Calculated properties

Within r2SCAN, a freestanding [110]-oriented nanowire, 1.67 nm in diameter, of rhodium (Rh) [#225] (temperature 300 K, axial current flow, 43 atoms in the 1D unit cell) (remark: not checked against measurements; magnetic here, unlike the bulk, perhaps spuriously; functionals differ widely on its moments) is found to have a G_ball of 42.4 G₀, a Sharvin conductance per unit cross section GSh/A of 1.49 ×10¹⁵ S/m², a Sharvin conductance per unit area relative to the bulk value of 0.645, a σ/σ_bulk (same constant τ) of 0.385 and a majority-spin ballistic conductance fraction G_maj/(G_maj + G_min) of 51 %.

Within PBEsol on rescaled r²SCAN geometries, a freestanding [100]-oriented nanowire, 1.86 nm in diameter, of tantalum arsenide (TaAs) [#109] (54 atoms per unit cell, composition Ta27As27, T = 300 K, transport along the wire axis) (remark: not checked against measurements; partly reconstructed from the ideal cut) is found to have a ballistic conductance Gb with EF shifted by -0.2 eV of 8.77 G₀, a ballistic conductance Gb with EF shifted by -0.1 eV of 7.25 G₀, a ballistic conductance Gb with EF shifted by +0.1 eV of 7.68 G₀ and a ballistic conductance Gb with EF shifted by +0.2 eV of 9.42 G₀.

Within PBEsol on rescaled r²SCAN geometries, a freestanding [110]-oriented nanowire, 1.94 nm in diameter, of cobalt disilicide (CoSi2) [#225] (89 atoms per unit cell, composition Co30Si59, T = 300 K, transport along the wire axis) (remark: not checked against measurements) is found to have a G_ball of 23.0 G₀, a Sharvin conductance per unit cross section GSh/A of 0.603 ×10¹⁵ S/m², a Sharvin conductance per unit area relative to the bulk value of 0.750 and a σ/σ_bulk (same constant τ) of 0.373.

Within PBEsol, a freestanding [110]-oriented nanowire, 1.27 nm in diameter, of cobalt (Co) [#225] (temperature 300 K, axial current flow, 30 atoms in the 1D unit cell) (remark: not checked against measurements) is found to have a G_ball of 20.2 G₀, a Sharvin conductance per unit cross section GSh/A of 1.23 ×10¹⁵ S/m², a Sharvin conductance per unit area relative to the bulk value of 0.741, a σ/σ_bulk (same constant τ) of 0.781 and a majority-spin ballistic conductance fraction G_maj/(G_maj + G_min) of 42 %.

A free-standing 1.36 nm diameter [110] nanowire of Al3Zr [I4/mmm] (D023 structure, 48 atoms per repeat, as Al36Zr12, 300 K, current along the wire) was studied in RPBE on rescaled r²SCAN geometries (remark: not checked against measurements; functionals differ widely on its moments; its moments gain little, and may vanish with more k-points), where its G_ball equals 5.54 G₀, its Sharvin conductance per unit cross section GSh/A equals 0.288 ×10¹⁵ S/m², its Sharvin conductance per unit area relative to the bulk value equals 0.681, its σ/σ_bulk (same constant τ) equals 0.218 and its majority-spin ballistic conductance fraction G_maj/(G_maj + G_min) equals 52 %.

Within r2SCAN, a free-standing 1.5 nm diameter [100] nanowire of Os2Al3 [I4/mmm] (40 atoms per repeat, as Al24Os16, 300 K, current along the wire) (remark: not checked against measurements; magnetic here, unlike the bulk, perhaps spuriously; functionals differ widely on its moments; its moments gain little, and may vanish with more k-points) is found to have a G_ball of 13.5 G₀, a Sharvin conductance per unit cross section GSh/A of 0.593 ×10¹⁵ S/m², a Sharvin conductance per unit area relative to the bulk value of 1.11, a σ/σ_bulk (same constant τ) of 0.802 and a majority-spin ballistic conductance fraction G_maj/(G_maj + G_min) of 50 %.

Within RPBE on rescaled r²SCAN geometries, a freestanding [001]-oriented nanowire, 0.98 nm in diameter, of ditantalum silicide (Ta2Si) [#140] (24 atoms per unit cell, composition Ta16Si8, T = 300 K, transport along the wire axis) (remark: not checked against measurements; partly reconstructed from the ideal cut; functionals differ widely on its moments) is found to have a G_ball of 2.29 G₀, a Sharvin conductance per unit cross section GSh/A of 0.229 ×10¹⁵ S/m², a Sharvin conductance per unit area relative to the bulk value of 0.462, a σ/σ_bulk (same constant τ) of 0.185 and a majority-spin ballistic conductance fraction G_maj/(G_maj + G_min) of 64 %.

A freestanding [100]-oriented nanowire, 1.36 nm in diameter, of titanium disilicide (TiSi2) [#63] (36 atoms per unit cell, composition Ti12Si24, T = 300 K, transport along the wire axis) was studied in PBEsol on rescaled r²SCAN geometries (remark: not checked against measurements; functionals differ widely on its moments; its moments gain little, and may vanish with more k-points), where its G_ball equals 9.09 G₀, its Sharvin conductance per unit cross section GSh/A equals 0.492 ×10¹⁵ S/m², its Sharvin conductance per unit area relative to the bulk value equals 1.30, its σ/σ_bulk (same constant τ) equals 0.713 and its majority-spin ballistic conductance fraction G_maj/(G_maj + G_min) equals 50 %.

Within RPBE on rescaled r²SCAN geometries, a freestanding [2-1-10]-oriented nanowire, 1.03 nm in diameter, of titanium (Ti) [#194] (temperature 300 K, axial current flow, 14 atoms in the 1D unit cell) (remark: not checked against measurements; a lower magnetic state may have been missed) is found to have a G_ball of 8.19 G₀, a Sharvin conductance per unit cross section GSh/A of 0.753 ×10¹⁵ S/m², a Sharvin conductance per unit area relative to the bulk value of 1.21, a σ/σ_bulk (same constant τ) of 0.966 and a majority-spin ballistic conductance fraction G_maj/(G_maj + G_min) of 60 %.

A freestanding [110]-oriented nanowire, 0.62 nm in diameter, of Al2Sc [#227] (9 atoms per unit cell, composition Al6Sc3, T = 300 K, transport along the wire axis) was studied in PBEsol on rescaled r²SCAN geometries (remark: not checked against measurements; functionals differ widely on its moments), where its G_ball equals 2.06 G₀, its Sharvin conductance per unit cross section GSh/A equals 0.530 ×10¹⁵ S/m², its Sharvin conductance per unit area relative to the bulk value equals 0.973, its σ/σ_bulk (same constant τ) equals 0.690 and its fraction of the ballistic conductance carried by the more conductive spin channel equals 50 %.

A freestanding [110]-oriented nanowire, 0.46 nm in diameter, of diplatinum silicide (Pt2Si) [#139] (6 atoms per unit cell, composition Pt4Si2, T = 300 K, transport along the wire axis) was studied in r2SCAN (remark: not checked against measurements; partly reconstructed from the ideal cut; another spin state competes), where its ballistic conductance Gb with EF shifted by -0.2 eV equals 1.18 G₀, its ballistic conductance Gb with EF shifted by -0.1 eV equals 1.91 G₀, its ballistic conductance Gb with EF shifted by +0.1 eV equals 2.79 G₀ and its ballistic conductance Gb with EF shifted by +0.2 eV equals 2.83 G₀.

A freestanding [2-1-10]-oriented nanowire, 1.15 nm in diameter, of Ni2Al3 [#164] (31 atoms per unit cell, composition Al19Ni12, T = 300 K, transport along the wire axis) was studied in PBEsol on rescaled r²SCAN geometries (remark: not checked against measurements), where its G_ball equals 6.02 G₀, its Sharvin conductance per unit cross section GSh/A equals 0.446 ×10¹⁵ S/m², its Sharvin conductance per unit area relative to the bulk value equals 0.749 and its σ/σ_bulk (same constant τ) equals 0.491.

A freestanding [110]-oriented nanowire, 0.59 nm in diameter, of tantalum nitride (TaN) [#225] (8 atoms per unit cell, composition Ta4N4, T = 300 K, transport along the wire axis) was studied in r2SCAN (remark: not checked against measurements; magnetic here, unlike the bulk, perhaps spuriously), where its G_ball equals 2.00 G₀, its Sharvin conductance per unit cross section GSh/A equals 0.566 ×10¹⁵ S/m², its Sharvin conductance per unit area relative to the bulk value equals 0.344, its σ/σ_bulk (same constant τ) equals 0.237 and its fraction of the ballistic conductance carried by the more conductive spin channel equals 50 %.

A freestanding [10-10]-oriented nanowire, 0.62 nm in diameter, of Cu2Al3 [#164] (15 atoms per unit cell, composition Al9Cu6, T = 300 K, transport along the wire axis) was studied in r2SCAN (remark: not checked against measurements; magnetic here, unlike the bulk, perhaps spuriously; another spin state competes), where its ballistic conductance Gb with EF shifted by -0.2 eV equals 2.93 G₀, its ballistic conductance Gb with EF shifted by -0.1 eV equals 2.71 G₀, its ballistic conductance Gb with EF shifted by +0.1 eV equals 1.46 G₀ and its ballistic conductance Gb with EF shifted by +0.2 eV equals 2.73 G₀.

Within r2SCAN, a freestanding [100]-oriented nanowire, 0.59 nm in diameter, of purple plague (AuAl2) [#225] (9 atoms per unit cell, composition Al6Au3, T = 300 K, transport along the wire axis) (remark: not checked against measurements; partly reconstructed from the ideal cut; magnetic here, unlike the bulk, perhaps spuriously; another spin state competes; very sensitive to the Fermi level) is found to have a G_ball of 1.60 G₀, a Sharvin conductance per unit cross section GSh/A of 0.459 ×10¹⁵ S/m², a Sharvin conductance per unit area relative to the bulk value of 0.626, a σ/σ_bulk (same constant τ) of 0.456 and a majority-spin ballistic conductance fraction G_maj/(G_maj + G_min) of 43 %.